formula	space group	system	functional	remark	DOS near EF (about ±0.4 eV) [states/eV per atom]
hexagonal TiB2	-	Cd-for-Ti substitution, 1 in 8	optB88-vdW	-	0.188
Ni3AuO	Pm-3m	Cl substituting for O, 1 in 7	r2SCAN	-	1.191
CaCu3S3	#148	Sc-for-Ca substitution, 1 in 8	r²SCAN+SOC	-	0.612
Nb3In	#223	Ir-for-In substitution, 1 in 8	HISS	-	0.861
La2Rh3AuGa4	#115	neutral vacant Rh site (4-fold site), 30-atom cell	WC	-	0.698
Mg4Ag3	#148	-	vdW-DF-cx	doubtful	0.317
CoRh2S4	#227	-	BEEF-vdW	-	0.640
Zr3TiN	#166	O-for-N substitution, 1 in 7	LDA	-	0.938